Simulation summary

Calculations on the etch step (*NH)Si(CH3)3 + HF(g) → *NH2 + SiF(CH3)3(g) (HF breaking the last Si-N back bond) on α-cristobalite SiO$_{2}$(101) at a single-silanol coverage of 4.9 groups/nm² (1.63 nm² cell) with transition-state theory on HSE06-D3(BJ)//r2SCAN+rVV10 with a CCSD(T) cluster correction (remark: r2SCAN+rVV10 missed its lab check on barriers; a higher saddle may lie on the way; the saddle covers only a later part of the step) yield a common logarithm of the rate in s⁻¹ per empty site for crossing the barrier from the gas at 1 Torr and 25 °C of 1.7, a common logarithm of the rate in s⁻¹ per empty site for crossing the barrier from the gas at 1 Torr and 250 °C of 1.6 and a common logarithm of the rate in s⁻¹ per empty site for crossing the barrier from the gas at 1 Torr and 600 °C of 1.5.

Calculations on the reaction H2(g) + CH3* → H* + CH4(g) (exchange with a surface group; the molecule's H atom bonds to the surface group's C atom, and the rest of the molecule stays on the surface) at a surface Ga atom on otherwise clean GaAs(001) with the α variant of the centred 4×4 reconstruction (a neighbouring As bears H, the dimer is the middle one of its block, 1.28 nm² cell) with transition-state theory on rev-vdW-DF2//r2SCAN+rVV10 (remark: not checked against measurements) yield a lg(r/s⁻¹) per free surface site, gas → TS, 1 Torr, 400 °C of -8.7.

With transition-state theory on HSE06-D3(BJ)//r2SCAN+rVV10 with a ωB97M-V cluster correction, we obtain for the etch step (*Ge)(*GeH)2GeF + HF(g) → (*GeH)2GeF2 + *GeH (HF breaking the Ge-Ge back bond) on H-terminated Ge(110) (one H per surface Ge atom) (1.36 nm² cell) (remark: r2SCAN+rVV10 missed its lab check on barriers) a common logarithm of the rate in s⁻¹ per empty site for crossing the barrier from the gas at 1 Torr and 25 °C of -23.0, a common logarithm of the rate in s⁻¹ per empty site for crossing the barrier from the gas at 1 Torr and 250 °C of -11.7, a common logarithm of the rate in s⁻¹ per empty site for crossing the barrier from the gas at 1 Torr and 600 °C of -5.7, a decadic logarithm of the barrier-crossing rate constant in s⁻¹ from the adsorbed state at 25 °C of -19.1, a decadic logarithm of the barrier-crossing rate constant in s⁻¹ from the adsorbed state at 250 °C of -5.5 and a decadic logarithm of the barrier-crossing rate constant in s⁻¹ from the adsorbed state at 600 °C of 1.8.

With transition-state theory on HSE06-D3(BJ)//r2SCAN+rVV10 with a ωB97M-V cluster correction, we obtain for the etch step (*Si)2(*SiH)Si• + NF3(g) → (*Si)2(*SiH)SiF + NF2(g) (the dangling bond taking F from NF3) on Si(100)-(2×1), with one H on each dimer atom (1.18 nm² cell) (remark: r2SCAN+rVV10 missed its lab check on barriers; semilocal DFT tends to lower or remove radicals' barriers) a common logarithm of the rate in s⁻¹ per empty site for crossing the barrier from the gas at 1 Torr and 25 °C of -1.3, a common logarithm of the rate in s⁻¹ per empty site for crossing the barrier from the gas at 1 Torr and 250 °C of 0.6, a common logarithm of the rate in s⁻¹ per empty site for crossing the barrier from the gas at 1 Torr and 600 °C of 1.9 and a decadic logarithm of the barrier-crossing rate constant in s⁻¹ from the adsorbed state at 25 °C of 7.5.

With transition-state theory on rev-vdW-DF2//r2SCAN+rVV10, we obtain for the reaction N-SiMe(NMe2)2* + NH3 → N-SiMe(NH2)(NMe2)* + HNMe2 (co-reactant's ligand exchange; following N-H* + SiMe(NMe2)3 → N-SiMe(NMe2)2* + HNMe2; the grafted Si is bonded to one NH of the surface) on β-Si3N4(0001) with 6.0 NH2 and 6.0 NH per nm² (1.50 nm² cell) (remark: r2SCAN+rVV10 missed its lab check on barriers) a log_10 r for barrier crossing from the gas phase (r in s⁻¹ per unoccupied site, p = 1 Torr, T = 100 °C) of -14.4, a log_10 r for barrier crossing from the gas phase (r in s⁻¹ per unoccupied site, p = 1 Torr, T = 200 °C) of -11.1, a log_10 r for barrier crossing from the gas phase (r in s⁻¹ per unoccupied site, p = 1 Torr, T = 300 °C) of -8.8, a log_10 r for barrier crossing from the gas phase (r in s⁻¹ per unoccupied site, p = 1 Torr, T = 400 °C) of -7.3, a decadic logarithm of the unimolecular rate constant (s⁻¹) for reaction of the adsorbed complex at 100 °C of -9.5 and a decadic logarithm of the unimolecular rate constant (s⁻¹) for reaction of the adsorbed complex at 200 °C of -5.2.

Calculations on the reaction O-Si(OEt)3* + H2O → O-Si(OH)(OEt)2* + EtOH (co-reactant's ligand exchange; following O-H* + Si(OEt)4 → O-Si(OEt)3* + EtOH; the grafted Si is bonded to one O of the surface) on hydroxylated α-Al2O3(0001), with 15.3 bridging OH per nm² (1.37 nm² cell) with transition-state theory on RPBE//r2SCAN+rVV10 (remark: r2SCAN+rVV10 missed its lab check on barriers) yield a log_10 r for barrier crossing from the gas phase (r in s⁻¹ per unoccupied site, p = 1 Torr, T = 100 °C) of -23.2, a log_10 r for barrier crossing from the gas phase (r in s⁻¹ per unoccupied site, p = 1 Torr, T = 200 °C) of -18.1, a log_10 r for barrier crossing from the gas phase (r in s⁻¹ per unoccupied site, p = 1 Torr, T = 300 °C) of -14.8 and a log_10 r for barrier crossing from the gas phase (r in s⁻¹ per unoccupied site, p = 1 Torr, T = 400 °C) of -12.5.

With transition-state theory on r2SCAN+rVV10, we obtain for the reaction O-H* + GeI4 → O-GeI3* + HI (first ligand exchange) on hydroxylated monoclinic HfO$_{2}$($\bar{1}$11), with 2.3 terminal OH and 2.3 bridging OH per nm² (1.31 nm² cell) (remark: this method missed its lab check on barriers; the products lie above the transition state; the saddle may be that of another motion) a log_10 r for barrier crossing from the gas phase (r in s⁻¹ per unoccupied site, p = 1 Torr, T = 400 °C) of 4.0, a log10 of k in s⁻¹ for the step from an intermediate over the barrier at 100 °C of 9.2, a log10 of k in s⁻¹ for the step from an intermediate over the barrier at 200 °C of 10.0, a log10 of k in s⁻¹ for the step from an intermediate over the barrier at 300 °C of 10.4 and a log10 of k in s⁻¹ for the step from an intermediate over the barrier at 400 °C of 10.8.

Calculations on the reaction MeOH → OMe* + H* (dissociative adsorption) on InAs(110) surface, no adsorbates or surface termination groups (1.57 nm² cell) with transition-state theory on HSE06-D3(BJ)//r2SCAN+rVV10 (remark: r2SCAN+rVV10 missed its lab check on barriers) yield a lg(r/s⁻¹) per free surface site, gas → TS, 1 Torr, 200 °C of -5.6, a lg(r/s⁻¹) per free surface site, gas → TS, 1 Torr, 300 °C of -4.3, a lg(r/s⁻¹) per free surface site, gas → TS, 1 Torr, 400 °C of -3.3, a log k (base 10, s⁻¹) referenced to the adsorbed state, T = 100 °C of -8.0, a log k (base 10, s⁻¹) referenced to the adsorbed state, T = 200 °C of -3.7 and a log k (base 10, s⁻¹) referenced to the adsorbed state, T = 300 °C of -0.9.

With transition-state theory on HSE06-D3(BJ)//r2SCAN+rVV10 with a ωB97M-V cluster correction, we obtain for the etch step H(g) → H (on the site's own Ge), with the surface's Ge-Si and Ge-Cl parted, and Si-Cl formed (the first reaction of H• near the Ge-Si back bond of (*Si)GeCl3; once the site has reacted with 2 Cl2) on Si$_{0.5}$Ge$_{0.5}$(100)(2×1) with one Cl per dimer atom (at a site where one Ge atom starts bonded to Cl at 2.17, Cl at 2.17, Cl at 2.17, Si at 2.52 Å, 1.22 nm² cell) (remark: r2SCAN+rVV10 missed its lab check on barriers; another bond may react more easily; includes the strain of a crowded layer; one random arrangement of the alloy; semilocal DFT tends to lower or remove radicals' barriers; the path was followed in a higher electronic state) a log10 of the pseudo-first-order rate constant in s⁻¹ per free site, from the gas at 1 Torr and 25 °C of -3.3, a log10 of the pseudo-first-order rate constant in s⁻¹ per free site, from the gas at 1 Torr and 250 °C of 0.3 and a log10 of the pseudo-first-order rate constant in s⁻¹ per free site, from the gas at 1 Torr and 600 °C of 2.2.

Calculations on the reaction Ga(CH3)3(g) → Ga(CH3)2* + CH3* (dissociative adsorption; Ga(CH3)2 goes to the Sb atom and CH3 to the Ga atom) at two bonded surface atoms (bare Ga and bare Sb) on unpassivated clean GaSb(110) surface (1.58 nm² cell) with transition-state theory on r2SCAN+rVV10 (remark: this method missed its lab check on barriers) yield a lg(r/s⁻¹) per free surface site, gas → TS, 1 Torr, 400 °C of 3.6, a lg(r/s⁻¹) per free surface site, gas → TS, 1 Torr, 550 °C of 2.8, a lg(r/s⁻¹) per free surface site, gas → TS, 1 Torr, 700 °C of 2.3, a log k (base 10, s⁻¹) referenced to the adsorbed state, T = 400 °C of 10.3, a log k (base 10, s⁻¹) referenced to the adsorbed state, T = 550 °C of 10.6 and a log k (base 10, s⁻¹) referenced to the adsorbed state, T = 700 °C of 10.8.